a shorted capacitor of polar (Pca21) Hf0.5Zr0.5O2 (001) between Zr-ended ZrB2(0001) electrodes, 8 cation planes thick, ordered alloy, AlB2-type ZrB2 strained to fit the film, abrupt single-domain model, polarization counted from cubic fluorite, planes counted from the interface that the polarization points away from | r²SCAN+rVV10 (remark: not checked against measurements; the film became distorted at an interface) | average Bader charge of the cations in cation plane 7: 2.54 e | average Bader charge of the cations in cation plane 8: 2.00 e